DFT results

dimer-reconstructed Si(100)-(2×1) surface with each dimer atom capped by one Cl, etch step (*Si)2(*SiCl)SiCl + H(g) → (*Si)2SiHCl + *SiCl• (H• breaking the Si-Si dimer bond), 1.18 nm² cell; HSE06-D3(BJ)//r2SCAN+rVV10 with a CCSD(T) cluster correction (remark: not checked against measurements); adsorption energy of the reactant in the initial state, negative when bound: -0.01 eV; reaction energy relative to the separated reactants: -1.23 eV
nitrogen vacancy in an O-rich TaN(001)/a-HfO$_{2}$/TaN(001) stack (4.8 additional O per nm²), 4.4 Å inside the electrode from interface 1, at a site bonded to 6 Ta, 8.0×10¹³ per cm²; LAK (remark: one site in one model; only its sign was checked against measurements); shift in electron barrier height (positive if the EWF increases): -0.02 eV
wurtzite AlN with 16.7% Mg and 16.7% Hf on the cation sublattice, (0001) film at -3% biaxial strain, one quasi-random Al32Mg8Hf8N48 cell; r²SCAN (remark: not checked against measurements); c-axis longitudinal speed of sound under open-circuit conditions: 8.23 km/s
methyl alcohol adsorbed on an uncovered molybdenum (110) surface, coverage 0.89 per nm², intact; RPBE (remark: at best metastable, as a reacted form is lower in r2SCAN+rVV10); shortest O(adsorbate)-Mo(surface) bond length: 2.37 angstrom
the gas-phase reaction Al(NMe2)(OH)2 → Al(OH)2 + NMe2; a collision-limit estimate on ωB97M(2)//PBE0-D3(BJ) (remark: not checked against measurements); upper bound on log10(k∞/s⁻¹) at 200 °C: -23.6; upper bound on log10(k∞/s⁻¹) at 300 °C: -16.1; upper bound on log10(k∞/s⁻¹) at 400 °C: -10.9
180° wall between polar domains on the (11$\bar{2}$0) plane of wurtzite LiI, the armchair inversion boundary; r2SCAN+rVV10 (remark: not checked against measurements); E$_{DW}$: 32.7 mJ/m²; activation energy per unit area for moving the entire domain wall one step: 31.9 mJ/m²; threshold field for barrier-free displacement of the whole domain wall at 0 K: 11 MV/cm; difference in polarization between the domains on either side of the wall: 44.7 μC/cm²
Si–N bond cleavage by F⁻ in the silicon nitride cluster model SiF$_{3}$-NHSiH$_{3}$ in aqueous solution, 3 further explicit waters, etchant at 1 mol/L, associative path; DLPNO-CCSD(T)/CBS//B3LYP-D4 plus ωB97M-V/SMD solvation (remark: this method missed its lab check; in ωB97M-V/SMD it lies below a neighboring minimum, so is no barrier from that side; the vibrations don't confirm a saddle); free energy of the Si–F bond-forming transition state TS1 relative to the isolated reactants at 25 °C: 21.8 kJ/mol
Au2 Ga1 Mg1 in P6$_{3}$/mmc, #194; r2SCAN+SOC (remark: not checked against measurements); spin-summed Fermi surface area: 20.7 Å⁻²; mean Fermi velocity v$_{F}$: 11.6 ×10⁵ m/s; density of states at the Fermi level: 0.209 states/(eV atom)
α-aluminium oxide in R$\bar{3}$c, #167, silicon-for-aluminum substitution adjacent to hydrogen in an interstitial position, charge -1, spin 1/2, about C3 symmetry, nucleus: Al with 6 O at 1.88 to 1.96 Å, 3.1 Å from the atom with the most spin; r2SCAN on HSE06 geometries; ²⁷Al quadrupolar coupling constant: 1.98 MHz; Voronoi spin population of the atom: -0.001 electrons
β-Si3N4 in P63/m, Ge on N's site, on the N site with 3 Si neighbours at a mean 1.74 Å, net spin 1 μB at charge 0 and 0 μB at charge -1, in a metastable form at charge 0; DD-r2SCAN (remark: one charge is never the lowest (negative U); it has rearranged away from the named sites; other motions may carry the capture; one vibration describes it poorly; such barriers missed their lab check, and real ones can be far lower); activation barrier for capture of a hole at charge -1, Marcus model: 0.71 eV
the gas-phase oxidative addition Rh(MeCp) + HI → RhH(MeCp)I; PW6B95-D3(BJ)//ωB97X-D3(BJ) (remark: the same calculation in ωB97M-V missed its lab check on activation energies); activation enthalpy at 298 K relative to the separated reactants on the triplet surface: -67.5 kJ/mol
4H-SiC in P63mc, Mg on Si's site next to interstitial H, 4H polytype, charge 0, spin 1/2, on the quasi-cubic site of Si, about C1 symmetry, nucleus: Si with 4 C at 1.85 to 1.89 Å, 1.85 Å from the atom with the most spin, the higher in isotropic coupling's size of 2 such; DD-PBE0 on HSE06 geometries; Voronoi spin population of the atom: 0.005 electrons
Sc adatom on free-standing graphene with a tetravacancy (one C and its three nearest neighbours removed); rev-vdW-DF2 on r2SCAN+rVV10 geometries (remark: the same calculation in r2SCAN+rVV10 missed its lab check); binding energy at the most stable site, relative to the free atom (positive = bound): 5.10 eV; E$_{TS}$ (through-sheet penetration, free atom = 0): -4.12 eV; energy of the most strongly bound site measured from the adatom state on the pristine sheet: -3.55 eV; energy at the through-sheet saddle point with respect to an adatom on the defect-free sheet: -2.57 eV
isolated neutral Be–Si diatomic system, lowest electronic state found, head-on collision, by centre-of-mass energy; scalar-relativistic CCSD(T) (remark: not checked against measurements); apsis of the collision at 1000 eV: 0.2403 angstrom; apsis of the collision at 3000 eV: 0.1273 angstrom
amorphous In-Ga-Zn oxide (In:Ga:Zn = 1:3:2), O atom (neighbours Ga at 1.98 Å (which has 5 O), Zn at 1.98 Å (4 O), Ga at 2.02 Å (3 O), Zn at 2.05 Å (4 O); 3.27 Å from the defect) at an O vacancy holding one H (charge -1; as H on metal; the missing O was bonded to 1 In, 1 Ga and 2 Zn; nearest metals Zn at 1.4 Å, Ga at 1.6 Å, Zn at 2.3 Å, In at 2.4 Å and Ga at 3.4 Å); r²SCAN (remark: not checked against measurements; a learned potential made the glass; it may ionize in a larger cell; metals trap two of the electrons, and in HSE06 such forms are almost never as stable as charge +1; without the cell's charged background, about 0.2 eV higher per unit of positive charge; with the core hole its sign may differ); initial-state ΔBE(O 1s) vs. the O mean in the defect-free film: 0.32 eV; O 1s binding energy shift in the initial-state approximation, relative to the same atom without the defect: -0.61 eV
2H-aluminium nitride, hydrogen in an interstitial position adjacent to the nitrogen self-interstitial, charge 0; r²SCAN (remark: such values missed their lab check); nitrogen 1s initial-state core-level shift (CLS) in binding energy with respect to the pristine crystal, for the one atom with the lower value among 2 inequivalent types 3.2 Å from the center of the defect: -0.06 eV; initial-state ΔE$_{B}$(N 1s) w.r.t. perfect crystal (one atom at r = 3.2 Å from defect center, higher-valued of 2 site types at this r): 0.08 eV; N 1s binding energy shift relative to defect-free bulk in the initial-state approximation (single atom 3.8 Å from the defect centre): -0.23 eV; N 1s binding energy shift relative to defect-free bulk in the initial-state approximation (single atom 4.3 Å from the defect centre): -0.22 eV; N 1s binding energy shift relative to defect-free bulk in the initial-state approximation (single atom 4.4 Å from the defect centre): 0.37 eV